reaction of [Ru(H2O)6]³⁺ with C3H4N2 in water to yield [Ru(C3H4N2)(H2O)5]³⁺ and H2O, ligand, in any protonation state: imidazole by ωB97M-V/SMD//B3LYP-D4 with 12 explicit outer waters (remark: this method missed its lab check; the method's mean absolute error on like measurements is 1.8 log units) => log10 of the binding constant at 25 °C 8.2, standard Gibbs energy of reaction at 25 °C -46.6 kJ/mol
the aqueous equilibrium [Al(H2O)6]³⁺ + H2NSO3⁻ ⇌ [Al(H2NSO3)(H2O)5]²⁺ + H2O, ligand, in any protonation state: sulfamate by ωB97M-V/SMD//B3LYP-D4 with 12 explicit outer waters (remark: this method missed its lab check; the method's mean absolute error on like measurements is 1.8 log units) => log10 of the binding constant at 25 °C -1.7, standard Gibbs energy of reaction at 25 °C 9.7 kJ/mol
aqueous complexation of [Ga(H2O)6]³⁺ with the dianion H2P2O7²⁻ yielding [Ga(H2P2O7)(H2O)4]⁺ plus 2 H2O, ligand, in any protonation state: pyrophosphate by ωB97M-V/SMD//B3LYP-D4 with 12 explicit outer waters (remark: this method missed its lab check; the method's mean absolute error on like measurements is 1.8 log units) => log10 of the binding constant at 25 °C 5.3, standard Gibbs energy of reaction at 25 °C -30.2 kJ/mol
reaction of [Co(NH3)(H2O)5]³⁺ with NH3 in water to yield [Co(NH3)2(H2O)4]³⁺ and H2O by ωB97M-V/SMD//B3LYP-D4 with 12 explicit outer waters plus a DLPNO-CCSD(T) correction found without them (remark: the same calculation in ωB97M-V/SMD missed its lab check; the method's mean absolute error on like measurements is 2.3 log units) => log10 of the binding constant at 25 °C 9.8
conversion of [Cd(H2O)7]²⁺ to dissolved [Cd(C6H4O2)(H2O)3] in water with uptake of one C6H4O2²⁻ and loss of 4 H2O, ligand, in any protonation state: catecholate by PBE0-D3(BJ)/SMD//B3LYP-D4 with no outer waters (remark: the same calculation in ωB97M-V/SMD missed its lab check; the method's mean absolute error on like measurements is 8.8 log units) => log10 of the binding constant at 25 °C 23.4
formation of [Hg(C3H4N2)(OH)(H2O)]⁺ from [Hg(H2O)6]²⁺ and C3H3N2⁻ with release of 4 H2O in aqueous solution, ligand, in any protonation state: pyrazole by ωB97M-V/C-PCM//B3LYP-D4 with no outer waters (remark: the same calculation in ωB97M-V/SMD missed its lab check) => log10 of the binding constant at 25 °C 28.2
conversion of [Co(H2O)6]²⁺ to dissolved [Co(H2P2O7)(H2O)4] in water with uptake of one H2P2O7²⁻ and loss of 2 H2O, ligand, in any protonation state: pyrophosphate by r2SCAN-D4/SMD//B3LYP-D4 with no outer waters (remark: the same calculation in ωB97M-V/SMD missed its lab check; the method's mean absolute error on like measurements is 8.8 log units) => log10 of the binding constant at 25 °C 13.0
formation of [Hg(C2H3N3)(OH)(H2O)]⁺ from [Hg(H2O)6]²⁺ and C2H2N3⁻ with release of 4 H2O in aqueous solution, ligand, in any protonation state: 1,2,4-triazole by PBE0-D3(BJ)/SMD//B3LYP-D4 with no outer waters (remark: the same calculation in ωB97M-V/SMD missed its lab check; the method's mean absolute error on like measurements is 8.8 log units) => log10 of the binding constant at 25 °C 26.0
complex formation step [YF5(H2O)]²⁻ + F⁻ ⇄ [YF6]³⁻ + H2O in aqueous medium by ωB97M-V/SMD//B3LYP-D4 with 12 explicit outer waters (remark: this method missed its lab check; the method's mean absolute error on like measurements is 1.8 log units) => log10 of the binding constant at 25 °C 1.0, standard Gibbs energy of reaction at 25 °C -5.5 kJ/mol
reaction of [Cu(H2O)4]⁺ with C6H4NO2⁻ in water yielding dissolved [Cu(C6H4NO2)(H2O)] plus 3 H2O, ligand, in any protonation state: picolinate by LC-ωPBE-D3(BJ)/SMD//B3LYP-D4 with no outer waters (remark: the same calculation in ωB97M-V/SMD missed its lab check; the method's mean absolute error on like measurements is 8.8 log units; a structure keeps a stray imaginary mode) => log10 of the binding constant at 25 °C 13.7
the aqueous equilibrium [Co(H2O)6]³⁺ + Cl⁻ ⇌ [CoCl(H2O)5]²⁺ + H2O by ωB97M-V/C-PCM//B3LYP-D4 with no outer waters (remark: the same calculation in ωB97M-V/SMD missed its lab check) => log10 of the binding constant at 25 °C 19.1
reaction [TiCl5(H2O)]⁻ + Cl⁻ ⇌ [TiCl6]²⁻ + H2O in aqueous solution by LC-ωPBE-D3(BJ)/SMD//B3LYP-D4 with no outer waters (remark: the same calculation in ωB97M-V/SMD missed its lab check; the method's mean absolute error on like measurements is 8.8 log units) => log10 of the binding constant at 25 °C 2.3
ligand exchange reaction [Pd(H2O)4]²⁺ + C3H4N2 → [Pd(C3H4N2)(H2O)3]²⁺ + H2O in water, ligand, in any protonation state: pyrazole by ωB97M-V/SMD//B3LYP-D4 with no outer waters (remark: this method missed its lab check; the method's mean absolute error on like measurements is 8.1 log units) => log10 of the binding constant at 25 °C 10.2, standard Gibbs energy of reaction at 25 °C -58.3 kJ/mol
formation of [Co(C3H6NO2)(H2O)4]⁺ from [Co(H2O)6]²⁺ and C3H6NO2⁻ with release of 2 H2O in aqueous solution, ligand, in any protonation state: β-alaninate by ωB97M-V/SMD//B3LYP-D4 with 12 explicit outer waters (remark: this method missed its lab check; the method's mean absolute error on like measurements is 1.8 log units) => log10 of the binding constant at 25 °C 7.4, standard Gibbs energy of reaction at 25 °C -42.2 kJ/mol
ligand-exchange equilibrium [Ru(H2O)6]³⁺ + C3H6NO2⁻ ⇄ [Ru(C3H6NO2)(H2O)4]²⁺ + 2 H2O in aqueous medium, ligand, in any protonation state: β-alaninate by ωB97M-V/SMD//B3LYP-D4 with 12 explicit outer waters (remark: this method missed its lab check; the method's mean absolute error on like measurements is 1.8 log units) => log10 of the binding constant at 25 °C 15.4, standard Gibbs energy of reaction at 25 °C -87.8 kJ/mol
reaction of [Co(NH3)2(H2O)4]³⁺ with NH3 in water to yield [Co(NH3)3(H2O)3]³⁺ and H2O by ωB97M-V/SMD//B3LYP-D4 with 12 explicit outer waters (remark: this method missed its lab check; the method's mean absolute error on like measurements is 1.8 log units; a species may have a lower form) => log10 of the binding constant at 25 °C 7.0, standard Gibbs energy of reaction at 25 °C -40.1 kJ/mol